* La2Pd3CuAl4 (P-4m2), Li substituting for Cu, 1 in 4: DFT (r2SCAN) mean density of states in a window of roughly ±0.4 eV centred on EF 0.657 states/eV per atom
* Al5PdY3 (#157), neutral vacant aluminum site (6-fold site), 27-atom supercell: DFT (LDA) mean density of states in a window of roughly ±0.4 eV centred on EF 0.450 states/eV per atom
* Ni2VZn3 (#123): HISS mean density of states in a window of roughly ±0.4 eV centred on EF 0.369 states/eV per atom
* Mo3W4 (#160): DFT-PBEsol mean density of states in a window of roughly ±0.4 eV centred on EF 0.556 states/eV per atom
* O2Ru (#136): r²SCAN+rVV10 mean density of states in a window of roughly ±0.4 eV centred on EF 0.591 states/eV per atom
* MnSn2SbO8 (Cmmm), neutral O vacancy (next to 1 Mn, 1 Sb and 1 Sn), 24-atom cell: BLYP mean density of states in a window of roughly ±0.4 eV centred on EF 0.088 states/eV per atom, degree of spin polarisation around EF 86.12 %, total spin magnetic moment of the cell 8 μB, max. atomic spin moment ms 3.512 μB
* Al3InLa2Pd4 (#21), zinc substitutional on aluminum (5-fold site), substitution level 1/9: DFT (r2SCAN) mean density of states in a window of roughly ±0.4 eV centred on EF 0.605 states/eV per atom
* Zr8CN7 (P4/mmm), neutral N vacancy (site 3 of 4), 32-atom cell: DFT (r2SCAN) mean density of states in a window of roughly ±0.4 eV centred on EF 0.314 states/eV per atom
* Co3Ge2Sn (#191), neutral vacant tin site, 36-atom supercell: DFT-PBEsol mean density of states in a window of roughly ±0.4 eV centred on EF 0.795 states/eV per atom, degree of spin polarisation around EF -13.04 %, total spin magnetic moment of the cell 1.657 μB, max. atomic spin moment ms 0.273 μB
* P3Pd6Y2 (#157), tantalum substitutional on yttrium, substitution level 1/6: HISS mean density of states in a window of roughly ±0.4 eV centred on EF 0.342 states/eV per atom
* IrRh6Sc (#225): r²SCAN+SOC mean density of states in a window of roughly ±0.4 eV centred on EF 0.873 states/eV per atom
* AgBaZn2 (#166): HSE03 mean density of states in a window of roughly ±0.4 eV centred on EF 0.599 states/eV per atom
* Mg3HfPd4 (P4/mmm): BEEF-vdW mean density of states in a window of roughly ±0.4 eV centred on EF 0.519 states/eV per atom
* Au2Cu4PdSn5 (#156), neutral palladium-on-copper antisite defect (site 3 of 4), 36-atom supercell: r²SCAN+SOC mean density of states in a window of roughly ±0.4 eV centred on EF 0.402 states/eV per atom
* HfFe4Al (F-43m): hybrid DFT (HSE06) mean density of states in a window of roughly ±0.4 eV centred on EF 0.592 states/eV per atom, degree of spin polarisation around EF -47.42 %, max. atomic spin moment ms 2.673 μB
* In3Mg5Sr2 (#115): DFT (LDA) mean density of states in a window of roughly ±0.4 eV centred on EF 0.473 states/eV per atom
* Ir9Ta2Zr (#123), neutral vacant iridium site (site 2 of 4), 24-atom supercell: OFR2 mean density of states in a window of roughly ±0.4 eV centred on EF 0.623 states/eV per atom
* S4Se2TaW2 (#8), neutral vacant selenium site (next to 1 Ta and 2 W), 27-atom supercell: rVV10 mean density of states in a window of roughly ±0.4 eV centred on EF 0.432 states/eV per atom
* IrPtSi (#129): SOGGA11 mean density of states in a window of roughly ±0.4 eV centred on EF 0.462 states/eV per atom
* Zr2TiMoC4 (P-1), Si substituting for C (next to 2 Mo, 1 Ti and 3 Zr), 1 in 16: r²SCAN+SOC mean density of states in a window of roughly ±0.4 eV centred on EF 0.299 states/eV per atom
* YMn2Al2C (P4/mmm), Ge substituting for C, 1 in 4: hybrid DFT (HSE06) mean density of states in a window of roughly ±0.4 eV centred on EF 0.343 states/eV per atom, degree of spin polarisation around EF -4.26 %, total spin magnetic moment of the cell 23.63 μB, max. atomic spin moment ms 3.504 μB
* GaLa4Sb (#15), neutral lanthanum-on-antimony antisite defect, 24-atom supercell: hybrid DFT (HSE06) mean density of states in a window of roughly ±0.4 eV centred on EF 0.862 states/eV per atom
* Zr8C5N3 (R-3m), B substituting for C (site 2 of 3), 1 in 10: DFT-PBEsol mean density of states in a window of roughly ±0.4 eV centred on EF 0.238 states/eV per atom
* Co2NbRu4Ta (#123), neutral tantalum-on-niobium antisite defect, 32-atom supercell: DFT-PBEsol mean density of states in a window of roughly ±0.4 eV centred on EF 1.059 states/eV per atom
* Cr2Mn3Ta (#65): DFT (r2SCAN) (remark: doubtful) mean density of states in a window of roughly ±0.4 eV centred on EF 0.606 states/eV per atom, degree of spin polarisation around EF 15.71 %, max. atomic spin moment ms 3.481 μB, mixing enthalpy with respect to Cmmm TaCr5 and Cmmm TaMn5 -136.7 meV atom⁻¹
* In8IrLa2 (#123): r²SCAN+SOC mean density of states in a window of roughly ±0.4 eV centred on EF 0.388 states/eV per atom
* Ag2Ca3Pd (#123): hybrid DFT (HSE06) mean density of states in a window of roughly ±0.4 eV centred on EF 0.465 states/eV per atom
* AgCaSr (#2): OFR2 mean density of states in a window of roughly ±0.4 eV centred on EF 0.816 states/eV per atom
* Sc2TiGa9 (P4/mmm): hybrid DFT (HSE06) mean density of states in a window of roughly ±0.4 eV centred on EF 0.331 states/eV per atom
* A15 AuTi3: r²SCAN+rVV10 mean density of states in a window of roughly ±0.4 eV centred on EF 0.995 states/eV per atom
* Sc4SiZn3 (#166), neutral scandium-on-zinc antisite defect (next to 8 Sc, 3 Si and 3 Zn), 32-atom supercell: DFT-PBEsol mean density of states in a window of roughly ±0.4 eV centred on EF 0.826 states/eV per atom
* AlMoNbTi (#99): HISS mean density of states in a window of roughly ±0.4 eV centred on EF 0.352 states/eV per atom